{"compound": "CoRe2O8", "space_group": "P-3", "system": "neutral Re vacancy, 33-atom cell", "method": "rev-vdW-DF2", "electronic DOS in a window of about ±0.4 eV centered on the Fermi energy [states/eV per atom]": 0.259, "spin polarization near E_F [%]": -61.01, "net μ_spin per cell [μB]": 9.998, "maximum local spin moment [μB]": 2.539}
{"compound": "titanium iridium silicide Ti4Ir7Si6", "space_group": "Im-3m", "method": "DFT (LDA)", "electronic DOS in a window of about ±0.4 eV centered on the Fermi energy [states/eV per atom]": 0.709}
{"compound": "zirconium molybdenum vanadium sulfide ZrMo2VS8", "space_group": "Pmm2", "system": "arsenic dopant on a sulfur site (As_S) (next to 2 Mo and 1 V), 1 in every 16 substituted", "method": "DFT (LDA)", "electronic DOS in a window of about ±0.4 eV centered on the Fermi energy [states/eV per atom]": 0.608}
{"compound": "calcium niobium tin germanide Ca2Nb2SnGe", "space_group": "Cmcm", "method": "DFT-HSE06", "electronic DOS in a window of about ±0.4 eV centered on the Fermi energy [states/eV per atom]": 0.507}
{"compound": "manganese iron silicide MnFe2Si", "space_group": "Fm-3m", "system": "zinc dopant on an iron site (Zn_Fe), 1 in every 16 substituted", "method": "DFT-r2SCAN", "remark": "doubtful", "electronic DOS in a window of about ±0.4 eV centered on the Fermi energy [states/eV per atom]": 0.655, "spin polarization near E_F [%]": 77.67, "net μ_spin per cell [μB]": 24, "maximum local spin moment [μB]": 2.889}
{"compound": "intermetallic CaPdAu", "space_group": "C2/m", "method": "HSE12s", "electronic DOS in a window of about ±0.4 eV centered on the Fermi energy [states/eV per atom]": 0.288}
{"compound": "Pt2CuAl", "space_group": "P4/mmm", "system": "Mn substituting for Cu, 12.5% Mn", "method": "TM", "electronic DOS in a window of about ±0.4 eV centered on the Fermi energy [states/eV per atom]": 0.246, "spin polarization near E_F [%]": -10.29, "net μ_spin per cell [μB]": 4.073, "maximum local spin moment [μB]": 3.635}
{"compound": "intermetallic TaMo4", "space_group": "I4/mmm", "system": "neutral oxygen in an interstitial position (O_i), 25-atom supercell", "method": "SOGGA", "electronic DOS in a window of about ±0.4 eV centered on the Fermi energy [states/eV per atom]": 0.532}